We ran r2SCAN-D4//ωB97X-D3(BJ) on the gas-phase dissociative ionization e⁻ + CF3SF5 → SF5CF2⁺ + F + 2 e⁻ (parent molecule: trifluoromethylsulfur pentafluoride) (remark: not checked against measurements) and found that its thermochemical threshold at 0 K is 14.28 eV.

When a free-standing (110) slab, 0.61 nm thick, of nickel monoaluminide (NiAl) (Pm-3m, #221) (slab of 3 atomic layers, ordered O adlayer (8.6 atoms/nm²) on the top surface, 300 K, transport along [001]) is calculated with RPBE on rescaled r2SCAN geometries (remark: not checked against measurements), the width-normalised ballistic conductance for a chemical potential shift of -0.2 eV is 6.48 G₀/nm, the width-normalised ballistic conductance for a chemical potential shift of -0.1 eV is 6.59 G₀/nm, the width-normalised ballistic conductance for a chemical potential shift of +0.1 eV is 5.12 G₀/nm and the width-normalised ballistic conductance for a chemical potential shift of +0.2 eV is 4.46 G₀/nm.

When the point defect P_Hf in monoclinic hafnium oxide (charge 0, spin 1/2, about C1 symmetry, nucleus: Hf with 7 O at 2.03 to 2.23 Å, 3.44 Å from the atom with the most spin) is calculated with PBEsol on HSE06 geometries (remark: this charge is never the stable one), the local spin population from Voronoi analysis is 0.009 electrons.

When a surface Si atom (bonded to H and 2 Si, and to C of the adsorbate; 0.1 Å above the adsorbate-free surface's top heavy atom) beside reacted CO2 (inserted into a surface Si-Si bond) on Si(100)-(2×1):H with H–Si–Si–H dimers (coverage 0.85 × 10¹⁴ cm⁻²) is calculated with r2SCAN ΔSCF on r2SCAN+rVV10 geometries (remark: other products may be lower), the Si 2p3/2 core ionization energy (relative to the vacuum level of the surface with no adsorbate, calibrated using one experimental peak) is 104.40 eV, the Si 2p3/2 chemical shift referenced to the substrate's own Si 2p3/2 line is 0.55 eV, the Si 2p3/2 core-level shift excluding final-state screening, relative to the same line of the substrate is 0.06 eV and the final-state contribution to the Si 2p3/2 core-level shift relative to the substrate peak is 0.49 eV.

When an O atom (neighbours Ga at 1.86 Å (which has 5 O), Ga at 1.91 Å (5 O), In at 2.15 Å (5 O)) in amorphous oxide with a metal composition of In:Ga:Zn = 2:1:2 (defect-free quenched configuration #1, spectral broadening 1 eV, measured ZnO peak used as the energy calibration standard) is calculated with r2SCAN with a full core hole (remark: such values missed their lab check; a learned potential made the glass), the E_onset (O K-edge, σ = 0.25 Mb) is 532.21 eV, the O K-edge XAS intensity-weighted average energy (IWAE, 528–548 eV) is 538.93 eV, the O K-edge XAS peak position (1st of 3 peaks) is 534.6 eV, the photon energy of O K-edge absorption peak 2 of 3 is 538.2 eV and the E_peak (O K-edge absorption, peak 3 of 3) is 541.7 eV.

We ran LAK on Be12Co (I4/mmm, #139) (after r2SCAN structural relaxation) and found that its ⟨vF⟩ is 6.02 ×10⁵ m/s.

When an O atom (bonded to C, and to Ir of the surface; one of 2 alike) of intact adsorbed W(CO)6 on bare Ir(111) (coverage 0.98 per nm²) is calculated with r2SCAN ΔSCF on r2SCAN+rVV10 geometries (remark: its lab check passed, but had no case like this; at best metastable, as a reacted form is lower), the O 1s XPS peak position on a Fermi-referenced binding-energy scale calibrated with one measured line is 531.25 eV.

When the reaction acac* + HI* → Hacac* + I* on Co(0001) (Hacac: acetylacetone (enol), acac: acetylacetonate) is calculated with optB88-vdW//rev-vdW-DF2 (remark: the same calculation in rev-vdW-DF2 missed its lab check; no saddle, as the path falls straight to the products), the barrier along the proposed path, relative to the separately adsorbed reactants is 0.07 eV.

We ran transition-state theory with Eckart tunneling on r2SCAN-D4//ωB97X-D3(BJ) on the gas-phase reaction between MoO2I2 and CH3OH yielding the addition product MoO(CH3O)(OH)I2 (remark: not checked against measurements; may be far slower at low pressure) and found that its log10 k_HPL at 100 °C (k in cm³/molecule/s) is -21.6, its log10 k_HPL at 200 °C (k in cm³/molecule/s) is -20.2, its log10 k_HPL at 300 °C (k in cm³/molecule/s) is -19.2 and its log10 k_HPL at 400 °C (k in cm³/molecule/s) is -18.5.

When a (111) SrTiO3/BaTiO3 perovskite SL (3 and 1 cation planes in turn, stress-free, space group P1, pseudocubic axes a ≤ b ≤ c, single domain at 0 K and fixed strain) is calculated with LDA (remark: the same calculation in r2SCAN+rVV10 missed its lab check; a very soft mode makes the permittivity uncertain normal to the layers; functionals disagree over twofold along one direction; the cell is polar, so this may be a frozen ferroelectric's response; omits the quantum motion that keeps real SrTiO3 non-polar), the mean static dielectric constant ε0 is 600, the static dielectric constant along the stacking direction is 740, the static dielectric constant ε0 in the a direction is 770, the static dielectric tensor component εbb is 620 and the total (ionic + electronic) dielectric constant in the c direction is 396.

We ran r²SCAN on an O atom (neighbours Ga at 1.89 Å (which has 5 O), Zn at 2.20 Å (4 O), In at 2.20 Å (6 O), In at 2.21 Å (5 O), Zn at 2.47 Å (4 O); 2.78 Å from the defect) at an O vacancy holding one H (charge +1; as H on metal; the missing O was bonded to 2 In and 2 Zn; nearest metals Zn at 1.7 Å, Zn at 2.0 Å, In at 2.1 Å, In at 3.0 Å and In at 3.5 Å) in amorphous phase of InGaZnO4 (270 K/ps quench) (remark: such values missed their lab check; a learned potential made the glass) and found that its NQCC C_Q for ¹⁷O is -1.49 MHz and its electric field gradient asymmetry parameter is 0.60.

We ran LAK on r2SCAN geometries on 3C-SiC (F-43m) at a substitutional Ga doping level of 7.6×10²⁰/cm³ (1.56% of C sites) (neutral dopants on a regular lattice, r2SCAN cell of the dopant-free crystal, SOC off) (remark: not checked against measurements; one dopant per cell can't show mixed charge states) and found that its free carriers per dopant in the host bands is 0.00.

We ran r2SCAN+rVV10 on the reaction O-[C4H12NSi]* + HfCl4 → O-HfCl3* + [C4H12NSi]Cl* at a full inhibitor layer of bis(dimethylamino)dimethylsilane (bound by SiMe2(NMe2)2 + H* → SiC4H12N* + C2H7N; 2.0 per nm²), less one molecule per cell, on amorphous TiO2 with 4.1 OH/nm² (supercell area of 1.46 nm²) (remark: not checked against measurements; a higher saddle may lie on the way; one patch of a glass that a learned potential made) and found that its energy of the transition state with respect to the separated reactants is -0.27 eV and its barrier height measured from the adsorbed state is 1.44 eV.

We ran RPBE on pseudomorphic Os on Ni(110) (remark: the same calculation in r2SCAN+rVV10 missed its lab check on wetting) and found that its differential formation energy per atom of monolayer 1, unstrained bulk metal reference (wetting if negative) is 1.11 eV, its energy change per atom on transferring metal from its unstrained bulk to monolayer 2 is 0.44 eV, its change in surface free energy from the first ML at 0 K, with the metal chemical potential set to the bulk metal is 1.99 J m⁻² and its −E_ads per atom for the first monolayer, relative to free atoms (positive = bound) is 6.48 eV.

When the gas-phase dissociative electron attachment e⁻ + ReO2F → ReOF⁻ + O is calculated with B2GP-PLYP-D3(BJ)//ωB97X-D3(BJ) (remark: not checked against measurements), the thermochemical threshold at 0 K is 4.88 eV.

When the point defect Cr_Al in alpha-alumina (R-3c, #167) (net magnetization 1 μB (q = +2), 2 μB (q = +1)) is calculated with HSE, the (+1/+2) CTL above the VBM is 0.22 eV and the (+1/+2) CTL below the CBM is 7.90 eV.

When the gas-phase reaction Ir(acac)(CO)2 → Ir(CO)2 + acac (acac: acetylacetonato) is calculated with a collision-limit estimate on ωB97M(2)//PBE0-D3(BJ) (remark: not checked against measurements; spin-orbit coupling is treated only roughly), the log10 k∞ (s⁻¹), upper bound, 200 °C is -29.7, the log10 k∞ (s⁻¹), upper bound, 300 °C is -20.9 and the log10 k∞ (s⁻¹), upper bound, 400 °C is -14.8.

We ran ωB97M-V//ωB97X-D3(BJ) on the reaction Ru(NH2)2(g) → Ru(NH2)(g) + NH2(g) (remark: not checked against measurements; a ground state's spin is unsure) and found that its BDE(0 K) is 3.09 eV.

We ran r2SCAN+rVV10 on the reaction N-H* + MoCl5 → N-MoCl4* + HCl at a full inhibitor layer of CF3C2H4SH (bound by CF3C2H4SH + NH2* → C3H4SF3* + NH3; 3.4 per nm²), less one molecule per cell, on NH2/NH-terminated amorphous Si3N4 (4.3 NH2/nm², 4.3 NH/nm²) (supercell area of 1.16 nm²) (remark: not checked against measurements; from a constrained structure, not a true saddle; its edge-sharing tetrahedra may be unusually reactive; one patch of a glass that a learned potential made; the reference layer relaxed to a lower form; the slab has a lower form) and found that its energy of the transition state with respect to the separated reactants is -0.19 eV, its barrier height measured from the adsorbed state is 0.90 eV and its ΔETS, inhibited minus uninhibited surface, each at its best site is 0.81 eV.

When the gas-phase ion-pair formation e⁻ + Si(OMe)4 → Si(OMe)3⁺ + OCH3⁻ + e⁻ is calculated with r2SCAN-D4//ωB97X-D3(BJ) (remark: not checked against measurements), the thermochemical threshold at 0 K is 9.78 eV.

We ran transition-state theory on rev-vdW-DF2//r2SCAN+rVV10 on the ligand transfer F* + Hacac → acac* + HF, which hands acac to a top Sc atom (originally bonded to 5 F) on ScF3(100) at its fivefold site (1.62 nm² cell) (remark: r2SCAN+rVV10 missed its lab check on barriers; a higher saddle may lie on the way; a lower path may exist; the products lie above the transition state) and found that its log10 of the rate coefficient in s⁻¹ for crossing the activation barrier from the adsorbed state, 150 °C is 1.4, its log10 of the rate coefficient in s⁻¹ for crossing the activation barrier from the adsorbed state, 250 °C is 3.4 and its log10 of the rate coefficient in s⁻¹ for crossing the activation barrier from the adsorbed state, 350 °C is 4.8.

We ran PBEsol ΔSCF on HSE06 geometries on a Zr atom (bonded to 7 O at 2.09 to 2.64 Å and 1 H at 2.15 Å; bonded to the added H; 3.6 Å into the orthorhombic Hf0.5Zr0.5O2 from the interface) at interstitial H (charge -1; 4.1 Å into the orthorhombic Hf0.5Zr0.5O2 from the interface) in a stack of orthorhombic Hf0.5Zr0.5O2(100) slab supported on non-crystalline SiO2 (remark: atoms' shifts narrowly missed their lab check; one small model of the interface; the alloy is an ordered stand-in) and found that its Zr 3d binding energy shift with respect to the same atom without the defect is -0.17 eV, its Zr 3d core-level shift in the initial-state approximation, with respect to the same atom in the absence of the defect is -0.04 eV and its contribution of final-state screening to the zirconium 3d XPS shift compared with the same atom without the defect is -0.13 eV.

We ran HSE06 ΔSCF on an O atom (bonded to 1 H at 0.98 Å and 2 Si at 1.74 Å; bonded to the added H; 5.2 Å into the amorphous SiO2 from the interface) at interstitial H (charge +1; 5.1 Å into the amorphous SiO2 from the interface) in a stack of SiO2 on Si(111) (remark: atoms' shifts narrowly missed their lab check; one small model of the interface) and found that its ΔEB(O 1s) referenced to the average line position inside the a-SiO2 layer without the defect is 4.10 eV.

We ran CCSD(T)//ωB97X-D3(BJ) on the splitting of a free CH2FCN molecule into neutral CHFCN and H fragments (parent molecule: fluoroacetonitrile) (remark: not checked against measurements) and found that its BDE(0 K) is 3.95 eV.